- hexagonal WMn2 (P6_3/mmc): r2SCAN formation energy 0.10 eV/atom
- monoclinic Li2ScOsO6 (P2_1/c): r2SCAN formation energy -2.10 eV/atom
- rhombohedral CsCeIn2Br6 (R3): r²SCAN+U formation energy -1.59 eV/atom
- Ca2GeSi (P21/m): r2SCAN formation energy -0.68 eV/atom
- monoclinic C9H5ClINO (P2_1/c): r²SCAN+rVV10 formation energy 0.04 eV/atom
- tetragonal Fe2Ge3 (P-4c2): r2SCAN formation energy 0.10 eV/atom
- monoclinic C13H15BrF4N2 (Cc): r²SCAN+rVV10 formation energy -0.31 eV/atom
- tetragonal Cu9Zn2Ga (P4/mmm): r2SCAN formation energy -0.08 eV/atom
- tetragonal BaIrSi3 (I4mm): r2SCAN formation energy -0.56 eV/atom
- monoclinic NaCuMgSe2 (P2/c): r2SCAN formation energy -0.98 eV/atom
- monoclinic Rb2Mg(SO4)2·6H2O (P2_1/c): r2SCAN formation energy -1.50 eV/atom
- rhombohedral Ba2Pd6AuB (R-3m): r2SCAN formation energy -0.55 eV/atom
- monoclinic KAu(N3)4 (C2/c): r2SCAN formation energy 0.50 eV/atom
- Sc3Ru3SiAs2 (P-62m): r2SCAN formation energy -1.14 eV/atom
- tetragonal CH14CoN11O7 (I4_1md): r²SCAN+rVV10 formation energy -0.40 eV/atom
- tetragonal CrPt6Sb (P4/mmm): r2SCAN formation energy -0.24 eV/atom
- Lu2RuRh (Fm-3m): r2SCAN formation energy -0.76 eV/atom
- monoclinic Li3Ca2PtO6 (C2/m): r2SCAN formation energy -2.04 eV/atom
- C20H11Cl2F3N4 (P-1): r²SCAN+rVV10 formation energy -0.11 eV/atom
- LiLa2Ge4Si2 (Cmmm): r2SCAN formation energy -0.42 eV/atom
- tetragonal Tb5Ga3 (I4/mcm): r2SCAN formation energy -0.59 eV/atom
- tetragonal Ca5Al2Sn (I4/mcm): r2SCAN formation energy -0.40 eV/atom
- tetragonal K3BeH5 (I4/mcm): r2SCAN formation energy -0.35 eV/atom
- tetragonal ZrPd9Ga2 (P4/mmm): r2SCAN formation energy -0.61 eV/atom
- monoclinic CsLiCdBr4 (P2_1/m): r²SCAN+rVV10 formation energy -1.50 eV/atom
- double perovskite Cs2NaTbCl6: r²SCAN+rVV10 formation energy -2.54 eV/atom
- MnCoRuZn (F-43m): r2SCAN formation energy -0.02 eV/atom
- ScRhB4 (Cmmm): r2SCAN formation energy -0.66 eV/atom
- tetragonal Sr4AuZn (P4/mmm): r2SCAN formation energy -0.33 eV/atom
- tetragonal Sr2AgAu3Ge4 (P-4m2): r2SCAN formation energy -0.47 eV/atom
- tetragonal Zr5Co4Zn (P4/mmm): r2SCAN formation energy -0.31 eV/atom
- orthorhombic TaVSi (Pnma): r2SCAN formation energy -0.68 eV/atom